Within GGA-PBEsol, Ca4Zn3Sn (10-10) in #166 (6.0-Å-thick slab) is found to have a surface energy of 0.78 J/m2.